transition-state theory on r2SCAN+rVV10 (no better than guessing on published processes) run on bare TiN(100) versus amorphous Si3N4 with 4.3 NH2 and 4.3 NH per nm², initial uptake of RuO4 after the inhibitor pyrrole (100 Pa; a full layer wherever it stays), precursor at 10 Pa (remark: this method missed its lab check on sticking probabilities; first steps on ideal surfaces, not a film's selectivity; one patch of a glass that a learned potential made; the limits are for a further step that takes 1 s or no time; the slab has a lower form; this approach missed its lab check on selectivity; uptake on Si3N4 is rough; uptake on TiN(100) may be too high) finished: lower limit of log10 of the uptake rate on TiN(100) over that on Si3N4 (150 °C) = 7.5, lower limit of log10 of the uptake rate on TiN(100) over that on Si3N4 (250 °C) = 6.9, lower limit of log10 of the uptake rate on TiN(100) over that on Si3N4 (350 °C) = 6.4, upper limit of log10 of the uptake rate on TiN(100) over that on Si3N4 (150 °C) = 10.4, upper limit of log10 of the uptake rate on TiN(100) over that on Si3N4 (250 °C) = 9.2, upper limit of log10 of the uptake rate on TiN(100) over that on Si3N4 (350 °C) = 8.4